Calculated properties

Be3ZnSSe3 in R3m
functional: DFT-PBE
hole eff. mass (directional harmonic avg.): 0.402 mₑ
modulus of rigidity (Hill average): 46.16 GPa
aggregate Young's modulus Y (VRH): 114.6 GPa
elastic stiffness constant C11: 141.9 GPa
elastic stiffness constant C12: 42.56 GPa
elastic stiffness constant C13: 36.01 GPa

Na4SiGeS4O2 in Cm, monoclinic
functional: DFT-PBEsol
hole eff. mass (directional harmonic avg.): 1.797 mₑ